Calculated properties

When an In-for-Zn substitution (In_{Zn}) in cubic O4Rh2Zn [Fd-3m] (at the allowed chemical potentials that minimize its formation energy) is calculated with r2SCAN with HSE06 band edges (remark: further charges may be stable), the formation energy with Fermi level at valence band top (charge +1) is -0.53 eV.
We ran r2SCAN with HSE06 band edges on a Pb antisite on the Zr site (Pb_{Zr}) in orthorhombic O9Pb3Ti2Zr [Pmm2] (at the allowed chemical potentials that minimize its formation energy) and found that its formation energy with Fermi level at valence band top (charge 0) is 0.83 eV.
When Y3Mg3Ag2Au [P-62m] is calculated with r2SCAN, the field gradient Vzz (Au) is 2.68 ×10²¹ V/m², the field gradient's asymmetry (Au) is 0.00, the quadrupole coupling size (Au) is 35.5 MHz and the highest NQR line (Au) is 17.7 MHz.
We ran r2SCAN on ZrIrZn2 [Pmmn] and found that its field gradient Vzz (Ir) is -8.35 ×10²¹ V/m² and its field gradient's asymmetry (Ir) is 0.40.
When iridium-193 Mössbauer spectra of rhombohedral IrTe6Ti3 [R-3] is calculated with r2SCAN, the quadrupole splitting (Ir) is -0.52 mm/s, the field gradient Vzz (Ir) is -3.36 ×10²¹ V/m² and the field gradient's asymmetry (Ir) is 0.00.
When tetragonal Cr2Rh9Zn [P4/mmm] is calculated with r2SCAN+SOC, the orbital moments (spins along c, Cr) is 0.018 μB and the orbital moments (spins along a, Cr) is 0.014 μB.
When rhombohedral O12P3TaZr [R3c] (evaluated at temperature T = 300 K) is calculated with r2SCAN, the frequency below which heat is carried (50%) is 74 cm-1 and the frequency below which heat is carried (90%) is 238 cm-1.
When monoclinic Ag2Ba8Mg [Cm] is calculated with r2SCAN, the field gradient Vzz (Mg) is -0.75 ×10²¹ V/m², the field gradient's asymmetry (Mg) is 0.13, the quadrupole coupling size (Mg) is 3.61 MHz, the highest NQR line (Mg) is 1.08 MHz, the field gradient Vzz (Ag) is -4.71 ×10²¹ V/m² and the field gradient's asymmetry (Ag) is 0.11.
When glassy Zr0.58Mo0.34Ni0.08 is calculated with r2SCAN (remark: a learned potential made the glass), the Young's modulus is 69.046 GPa.
We ran r2SCAN+SOC on BaCuP [P63/mmc] (remark: The undoped crystal's own electrons and holes change the coefficient by 10 μV/K or more up to 10²⁰ per cm³ at 300 K, up to 10²¹ at 600 K and up to 10²¹ at 900 K, and the second set's often at heavier doping and lower temperature too. Those values, of which some even have their sign reversed, hang on the overlap, and on giving electrons and holes the same relaxation time. r2SCAN can close a real gap. HSE06 gives these bands no gap) and found that its undoped Seebeck coefficient (900 K) is 2 μV/K.
When tetragonal Al2AuCuTe4 [I-4] is calculated with r2SCAN+rVV10, the quadrupole coupling size (Au) is 13.5 MHz and the highest NQR line (Au) is 6.75 MHz.
When iridium-193 Mössbauer spectra of monoclinic IrPt2Te6 [C2/m] is calculated with r2SCAN+rVV10, the quadrupole splitting (Ir) is 1.82 mm/s, the field gradient Vzz (Ir) is 11.8 ×10²¹ V/m² and the field gradient's asymmetry (Ir) is 0.07.